Simulation summary

## Pt(111): AlH(acac)* -> AlH* + acac*, acac: acetylacetonate
rev-vdW-DF2 results
remark: DFT didn't follow the whole path
Al-O distance in the transition state (breaking bond): 2.63 Å
magnitude of the transition state's imaginary frequency (rigid slab): 115 cm-1
net Bader charge on the adsorbate in the transition state: 1.13 e
zero-point correction to the forward barrier: -0.06 eV